{"compound": "In-Ga-Zn oxide (amorphous, 1:1:2 metal atomic ratio)", "system": "O atom (neighbours Zn at 1.98 Å (which has 4 O), In at 2.13 Å (4 O), In at 2.26 Å (6 O), In at 2.34 Å (5 O); 2.13 Å from the defect) at an O vacancy holding one H (charge 0; as H on metal; the missing O was bonded to 1 In, 1 Ga and 2 Zn; nearest metals Zn at 1.9 Å, Ga at 2.0 Å, In at 2.1 Å, Zn at 2.3 Å and Zn at 3.4 Å)", "method": "LAK on r2SCAN geometries", "remark": "not checked against measurements; a learned potential made the glass; it may ionize in a larger cell; this form is never the stable one in HSE06", "A_iso(¹⁷O) [MHz]": -63.8, "principal value of A(¹⁷O) with the smallest magnitude [MHz]": -52.2, "¹⁷O HFC tensor principal value of intermediate magnitude [MHz]": -52.5, "¹⁷O hyperfine tensor eigenvalue of greatest magnitude [MHz]": -86.5}
{"compound": "amorphous Ga-Zn-O with Ga:Zn = 5:1", "system": "O atom (neighbours Ga at 1.84 Å (which has 4 O), Ga at 1.88 Å (3 O), Ga at 1.93 Å (5 O); 2.98 Å from the defect) at an O vacancy (charge +1; the missing O was bonded to 3 Ga; nearest metals Ga at 1.7 Å, Ga at 1.8 Å, Ga at 2.3 Å, Ga at 3.4 Å and Ga at 3.4 Å)", "method": "HSE06 on r2SCAN geometries", "remark": "not checked against measurements; a learned potential made the glass; this form is never the stable one in HSE06", "A_iso(¹⁷O) [MHz]": -64.6, "principal value of A(¹⁷O) with the smallest magnitude [MHz]": -53.8, "¹⁷O HFC tensor principal value of intermediate magnitude [MHz]": -54.3, "¹⁷O hyperfine tensor eigenvalue of greatest magnitude [MHz]": -85.7}
{"compound": "amorphous In-Zn oxide (In:Zn = 1:1)", "system": "O atom (neighbours Zn at 1.98 Å (which has 4 O), In at 2.18 Å (6 O), In at 2.19 Å (5 O), Zn at 2.29 Å (4 O); 2.3 Å from the defect) at interstitial H (charge 0; as H on metal; nearest metals Zn at 1.7 Å, Zn at 1.8 Å, In at 3.0 Å, In at 3.1 Å and Zn at 3.2 Å)", "method": "LAK on r2SCAN geometries", "remark": "a learned potential made the glass; the structure isn't a minimum in HSE06; this form is never the stable one in HSE06", "A_iso(¹⁷O) [MHz]": -34.9, "principal value of A(¹⁷O) with the smallest magnitude [MHz]": -12.8, "¹⁷O HFC tensor principal value of intermediate magnitude [MHz]": -13.0, "¹⁷O hyperfine tensor eigenvalue of greatest magnitude [MHz]": -78.8}
{"compound": "In-Ga-Zn oxide (amorphous, 2:1:2 metal atomic ratio)", "system": "O atom (neighbours Zn at 1.95 Å (which has 4 O), Zn at 2.09 Å (4 O), In at 2.15 Å (5 O), Zn at 2.16 Å (4 O); 2.66 Å from the defect) at interstitial H (charge 0; as H on metal; nearest metals Zn at 1.7 Å, Ga at 3.0 Å, Zn at 3.4 Å, In at 3.4 Å and In at 3.5 Å)", "method": "r2SCAN", "remark": "a learned potential made the glass; the structure isn't a minimum in HSE06; this form is never the stable one in HSE06", "A_iso(¹⁷O) [MHz]": -44.6, "principal value of A(¹⁷O) with the smallest magnitude [MHz]": -25.7, "¹⁷O HFC tensor principal value of intermediate magnitude [MHz]": -26.2, "¹⁷O hyperfine tensor eigenvalue of greatest magnitude [MHz]": -81.9}